HSE run on rhombohedral ordered Cd₀.₈Hg₀.₂Se₀.₄Te₀.₆ (R3m, #160) finished: lattice parameter a = 4.526 Å, lattice parameter c = 55.41 Å, D_calc = 6.037 g cm⁻³, mean NN distance = 2.736 Å, distance from cadmium to the closest atom in its first coordination shell = 2.664 Å, longest center-to-vertex distance in the Cd coordination polyhedron = 2.846 Å
r²SCAN run on Ta2Nb2CN3 (Cm) finished: lattice parameter a = 12.22 Å, unit cell dimension b = 2.996 Å, lattice parameter c = 5.185 Å, D_calc = 11.61 g cm⁻³, mean NN distance = 2.202 Å, interaxial angle β in the conventional cell = 115.0 deg